DFT results

[HSE06+SOC] Cs3ReO5 in Cmcm, electrons: thermopower at 600 K for a doping level of 1e+18 cm⁻³ = -703 μV/K, thermopower at 600 K for a doping level of 1e+19 cm⁻³ = -504 μV/K, thermopower at 600 K for a doping level of 1e+20 cm⁻³ = -307 μV/K, thermopower at 600 K for a doping level of 1e+21 cm⁻³ = -115 μV/K